Simulation summary

When a Ga atom (bonded to 5 O; to 4 O without the defect; 3.71 Å from the defect) at an O vacancy with one H 2.1 Å away (charge +1; as H on metal; the missing O was bonded to 3 Ga; the metals nearest to the vacant site are Ga at 1.9 Å, Ga at 2.2 Å, Ga at 2.4 Å, Zn at 2.6 Å and Zn at 2.7 Å) in amorphous GaZnO_x (Ga/Zn = 1/2) is calculated with r²SCAN (remark: not checked against measurements; a learned potential made the glass; without the cell's charged background, about 0.2 eV higher per unit of positive charge; with the core hole its sign may differ), the initial-state contribution to the Ga 1s binding energy shift from the average over Ga atoms in the defect-free film is 0.21 eV and the initial-state Ga 1s core-level shift (CLS) from the same atom's binding energy in the pristine structure is 0.28 eV.
We ran r²SCAN on a Ga atom (bonded to 5 O; to 4 O without the defect; 3.24 Å from the defect) at an O vacancy (charge 0; the missing O was bonded to 2 In, 1 Ga and 1 Zn; nearest metals In at 1.8 Å, Zn at 1.9 Å, In at 2.3 Å, Zn at 3.2 Å and Ga at 3.2 Å) in amorphous In-Ga-Zn oxide (In:Ga:Zn = 1:3:2) (remark: not checked against measurements; a learned potential made the glass; includes a lasting rearrangement of the glass; with the core hole its sign may differ) and found that its initial-state contribution to the Ga 1s binding energy shift from the average over Ga atoms in the defect-free film is 0.62 eV and its initial-state Ga 1s core-level shift (CLS) from the same atom's binding energy in the pristine structure is 0.43 eV.
When a Ga atom (bonded to 4 O; 3.22 Å from the defect) at an O vacancy (charge 0; the missing O was bonded to 1 In, 2 Ga and 1 Zn; nearest metals In at 1.6 Å, Ga at 1.6 Å, Ga at 2.7 Å, Zn at 3.1 Å and Ga at 3.2 Å) in amorphous InGaZnO_x (In/Ga/Zn molar ratio 3/2/1) is calculated with r²SCAN (remark: not checked against measurements; a learned potential made the glass; the structure isn't a minimum in HSE06; with the core hole its sign may differ), the initial-state contribution to the Ga 1s binding energy shift from the average over Ga atoms in the defect-free film is -0.31 eV and the initial-state Ga 1s core-level shift (CLS) from the same atom's binding energy in the pristine structure is -0.10 eV.
We ran r²SCAN on a Ga atom (bonded to 5 O; 3.72 Å from the defect) at an O vacancy with one H 2.6 Å away (charge -1; as H on metal; the missing O was bonded to 1 In and 2 Ga; the metals nearest to the vacant site are Ga at 1.4 Å, In at 1.9 Å, Ga at 2.1 Å, Zn at 3.1 Å and Ga at 3.4 Å) in amorphous InGaZnO_x (In/Ga/Zn molar ratio 1/4/1) (remark: not checked against measurements; a learned potential made the glass; metals trap two of the electrons, and in HSE06 such forms are almost never as stable as charge +1; without the cell's charged background, about 0.2 eV higher per unit of positive charge; with the core hole its sign may differ) and found that its initial-state contribution to the Ga 1s binding energy shift from the average over Ga atoms in the defect-free film is -0.22 eV and its initial-state Ga 1s core-level shift (CLS) from the same atom's binding energy in the pristine structure is 0.03 eV.
When a Ga atom (bonded to 4 O; 3.44 Å from the defect) at an O vacancy holding two H (charge +2; as one H on metal and a hydroxyl; the missing O was bonded to 2 Ga and 2 Zn; nearest metals Ga at 1.7 Å, Ga at 2.3 Å, Zn at 2.4 Å, Zn at 2.5 Å and Ga at 3.5 Å) in amorphous GaZnO_x (Ga/Zn = 2/1) is calculated with r²SCAN (remark: not checked against measurements; a learned potential made the glass; without the cell's charged background, about 0.2 eV higher per unit of positive charge; with the core hole its sign may differ), the initial-state contribution to the Ga 1s binding energy shift from the average over Ga atoms in the defect-free film is 0.35 eV and the initial-state Ga 1s core-level shift (CLS) from the same atom's binding energy in the pristine structure is -0.07 eV.
We ran r²SCAN on a Ga atom (bonded to 4 O; to 5 O without the defect; 2.88 Å from the defect) at an O vacancy holding two H (charge +2; as one H on metal and a hydroxyl; the missing O was bonded to 3 Ga; nearest metals Ga at 1.7 Å, Ga at 2.1 Å, Ga at 2.9 Å, Ga at 3.3 Å and Ga at 3.4 Å) in Ga2O3 in the amorphous state (remark: not checked against measurements; a learned potential made the glass; without the cell's charged background, about 0.2 eV higher per unit of positive charge; with the core hole its sign may differ) and found that its initial-state contribution to the Ga 1s binding energy shift from the average over Ga atoms in the defect-free film is 0.66 eV and its initial-state Ga 1s core-level shift (CLS) from the same atom's binding energy in the pristine structure is 0.40 eV.
We ran r²SCAN on a Ga atom (bonded to 5 O; 3.80 Å from the defect) at interstitial H (charge +1; as a hydroxyl; nearest metals Ga at 2.4 Å, Ga at 2.4 Å, Ga at 2.8 Å, Ga at 3.0 Å and Ga at 3.1 Å) in amorphous GaZnO_x (Ga/Zn = 5/1) (remark: not checked against measurements; a learned potential made the glass; without the cell's charged background, about 0.2 eV higher per unit of positive charge; with the core hole its sign may differ) and found that its initial-state contribution to the Ga 1s binding energy shift from the average over Ga atoms in the defect-free film is 0.33 eV and its initial-state Ga 1s core-level shift (CLS) from the same atom's binding energy in the pristine structure is 0.01 eV.
When a Ga atom (bonded to 4 O; 3.57 Å from the defect) at an O vacancy holding one H (charge +1; as H on metal; the missing O was bonded to 3 Ga; nearest metals Ga at 1.8 Å, Ga at 1.9 Å, Ga at 2.2 Å, Ga at 3.6 Å and Ga at 3.8 Å) in amorphous InGaO_x (In/Ga = 1/5) is calculated with r²SCAN (remark: not checked against measurements; a learned potential made the glass; without the cell's charged background, about 0.2 eV higher per unit of positive charge; with the core hole its sign may differ), the initial-state contribution to the Ga 1s binding energy shift from the average over Ga atoms in the defect-free film is 0.28 eV and the initial-state Ga 1s core-level shift (CLS) from the same atom's binding energy in the pristine structure is -0.03 eV.
We ran r²SCAN on a Ga atom (bonded to 5 O; to 6 O without the defect; 3.30 Å from the defect) at interstitial H (charge +1; as a hydroxyl; nearest metals Ga at 2.3 Å, Ga at 2.5 Å, In at 2.7 Å, In at 2.8 Å and Ga at 3.3 Å) in amorphous InGaO_x (In/Ga = 1/1) (remark: not checked against measurements; a learned potential made the glass; includes a lasting rearrangement of the glass; without the cell's charged background, about 0.2 eV higher per unit of positive charge; with the core hole its sign may differ) and found that its initial-state contribution to the Ga 1s binding energy shift from the average over Ga atoms in the defect-free film is 0.17 eV and its initial-state Ga 1s core-level shift (CLS) from the same atom's binding energy in the pristine structure is -0.21 eV.
We ran r²SCAN on a Ga atom (bonded to 4 O; 2.26 Å from the defect) at interstitial H (charge -1; as H on metal; nearest metals Ga at 1.6 Å, Ga at 2.3 Å, Ga at 2.5 Å, Ga at 2.7 Å and Ga at 3.0 Å) in amorphous InGaZnO_x (In/Ga/Zn molar ratio 2/3/1) (remark: not checked against measurements; a learned potential made the glass; usually not the lowest form at this charge; without the cell's charged background, about 0.2 eV higher per unit of positive charge; with the core hole its sign may differ) and found that its initial-state contribution to the Ga 1s binding energy shift from the average over Ga atoms in the defect-free film is -0.27 eV and its initial-state Ga 1s core-level shift (CLS) from the same atom's binding energy in the pristine structure is -0.10 eV.
We ran r²SCAN on a Ga atom (neighbours O at 1.87, 1.87, 1.94, 2.01 and 2.01 Å; nearest metal Zn at 2.87 Å) in amorphous InGaZnO_x (In/Ga/Zn molar ratio 1/3/6) (undefected host, quenched structure no. 7) (remark: not checked against measurements; a learned potential made the glass) and found that its initial-state contribution to the Ga 1s binding energy shift from the average over Ga atoms in the defect-free film is -0.20 eV.
We ran r²SCAN on a Ga atom (bonded to 4 O; 3.88 Å from the defect) at interstitial H (charge +1; as a hydroxyl; nearest metals Zn at 2.5 Å, In at 2.7 Å, Zn at 2.7 Å, In at 2.8 Å and In at 3.5 Å) in amorphous In-Ga-Zn oxide (In:Ga:Zn = 2:1:2) (remark: not checked against measurements; a learned potential made the glass; includes a lasting rearrangement of the glass; without the cell's charged background, about 0.2 eV higher per unit of positive charge; with the core hole its sign may differ) and found that its initial-state contribution to the Ga 1s binding energy shift from the average over Ga atoms in the defect-free film is -0.15 eV and its initial-state Ga 1s core-level shift (CLS) from the same atom's binding energy in the pristine structure is -0.06 eV.
When a Ga atom (bonded to 4 O; 3.63 Å from the defect) at interstitial H (charge +1; as a hydroxyl; nearest metals Zn at 2.4 Å, Zn at 2.4 Å, In at 2.7 Å, In at 2.9 Å and Ga at 3.0 Å) in amorphous InGaZnO_x (In/Ga/Zn molar ratio 3/1/1) is calculated with r²SCAN (remark: not checked against measurements; a learned potential made the glass; without the cell's charged background, about 0.2 eV higher per unit of positive charge; with the core hole its sign may differ), the initial-state contribution to the Ga 1s binding energy shift from the average over Ga atoms in the defect-free film is 0.22 eV and the initial-state Ga 1s core-level shift (CLS) from the same atom's binding energy in the pristine structure is 0.04 eV.
We ran r²SCAN on a Ga atom (bonded to 5 O; 3.65 Å from the defect) at an O vacancy (charge +2; the missing O was bonded to 2 In and 2 Zn; nearest metals Zn at 2.2 Å, In at 2.2 Å, Zn at 2.6 Å, In at 2.6 Å and Ga at 3.3 Å) in amorphous In-Ga-Zn oxide (In:Ga:Zn = 5:1:6) (remark: not checked against measurements; a learned potential made the glass; without the cell's charged background, about 0.2 eV higher per unit of positive charge; with the core hole its sign may differ) and found that its initial-state contribution to the Ga 1s binding energy shift from the average over Ga atoms in the defect-free film is -0.20 eV and its initial-state Ga 1s core-level shift (CLS) from the same atom's binding energy in the pristine structure is 0.14 eV.
We ran r²SCAN on a Ga atom (bonded to 4 O; 3.86 Å from the defect) at an O vacancy (charge 0; the missing O was bonded to 2 In and 2 Ga; nearest metals In at 1.8 Å, Ga at 1.8 Å, In at 2.1 Å, Ga at 2.3 Å and Ga at 3.7 Å) in amorphous InGaO_x (In/Ga = 2/1) (remark: not checked against measurements; a learned potential made the glass; with the core hole its sign may differ) and found that its initial-state contribution to the Ga 1s binding energy shift from the average over Ga atoms in the defect-free film is 0.03 eV and its initial-state Ga 1s core-level shift (CLS) from the same atom's binding energy in the pristine structure is -0.03 eV.
When a Ga atom (with a share of the trapped electrons; neighbours O at 1.83, 1.94 and 1.94 Å; nearest metal Ga at 2.41 Å; 3.44 Å from the defect) at interstitial H (charge -1; as a hydroxyl; nearest metals Ga at 2.3 Å, Zn at 2.6 Å, Zn at 2.7 Å, Ga at 2.7 Å and Ga at 3.4 Å) in amorphous GaZnO_x (Ga/Zn = 1/5) is calculated with r²SCAN (remark: not checked against measurements; a learned potential made the glass; metals trap two of the electrons, and in HSE06 such forms are almost never as stable as charge +1; without the cell's charged background, about 0.2 eV higher per unit of positive charge; with the core hole its sign may differ), the initial-state contribution to the Ga 1s binding energy shift from the average over Ga atoms in the defect-free film is -0.11 eV and the initial-state Ga 1s core-level shift (CLS) from the same atom's binding energy in the pristine structure is -0.41 eV.
We ran r²SCAN on a Ga atom (bonded to 5 O; 2.42 Å from the defect) at an O vacancy (charge +2; the missing O was bonded to 1 In and 2 Ga; nearest metals Ga at 2.1 Å, Ga at 2.4 Å, Ga at 2.8 Å, In at 3.2 Å and Ga at 3.4 Å) in amorphous InGaO_x (In/Ga = 1/2) (remark: not checked against measurements; a learned potential made the glass; includes a lasting rearrangement of the glass; without the cell's charged background, about 0.2 eV higher per unit of positive charge; with the core hole its sign may differ) and found that its initial-state contribution to the Ga 1s binding energy shift from the average over Ga atoms in the defect-free film is 0.24 eV and its initial-state Ga 1s core-level shift (CLS) from the same atom's binding energy in the pristine structure is -0.08 eV.
When a Ga atom (bonded to 4 O; 3.29 Å from the defect) at an O vacancy holding one H (charge -1; as H on metal; the missing O was bonded to 3 In and 1 Ga; nearest metals In at 1.9 Å, In at 2.0 Å, Ga at 2.1 Å, In at 2.7 Å and Ga at 3.7 Å) in amorphous In-Ga oxide (In:Ga = 3:1) is calculated with r²SCAN (remark: not checked against measurements; a learned potential made the glass; it may ionize in a larger cell; metals trap two of the electrons, and in HSE06 such forms are almost never as stable as charge +1; without the cell's charged background, about 0.2 eV higher per unit of positive charge; with the core hole its sign may differ), the initial-state contribution to the Ga 1s binding energy shift from the average over Ga atoms in the defect-free film is 0.32 eV and the initial-state Ga 1s core-level shift (CLS) from the same atom's binding energy in the pristine structure is 0.19 eV.
We ran r²SCAN on a Ga atom (bonded to 4 O; 3.81 Å from the defect) at interstitial H (charge +1; as a hydroxyl; nearest metals Ga at 2.4 Å, Zn at 2.5 Å, Ga at 2.6 Å, Zn at 3.1 Å and Zn at 3.1 Å) in amorphous GaZnO_x (Ga/Zn = 1/1) (remark: not checked against measurements; a learned potential made the glass; includes a lasting rearrangement of the glass; without the cell's charged background, about 0.2 eV higher per unit of positive charge; with the core hole its sign may differ) and found that its initial-state contribution to the Ga 1s binding energy shift from the average over Ga atoms in the defect-free film is -0.14 eV and its initial-state Ga 1s core-level shift (CLS) from the same atom's binding energy in the pristine structure is -0.04 eV.
When a Ga atom (bonded to 5 O; to 4 O without the defect; 3.65 Å from the defect) at an O vacancy with one H 3.7 Å away (charge -1; as H on metal; the missing O was bonded to 1 In, 1 Ga and 2 Zn; the metals nearest to the vacant site are Ga at 1.2 Å, Ga at 1.7 Å, Ga at 2.8 Å, Zn at 3.0 Å and In at 3.3 Å) in a-InGaZnO4 (cooling rate 3 K/ps) is calculated with r²SCAN (remark: not checked against measurements; a learned potential made the glass; it may ionize in a larger cell; metals trap two of the electrons, and in HSE06 such forms are almost never as stable as charge +1; without the cell's charged background, about 0.2 eV higher per unit of positive charge; with the core hole its sign may differ), the initial-state contribution to the Ga 1s binding energy shift from the average over Ga atoms in the defect-free film is 0.12 eV and the initial-state Ga 1s core-level shift (CLS) from the same atom's binding energy in the pristine structure is 0.02 eV.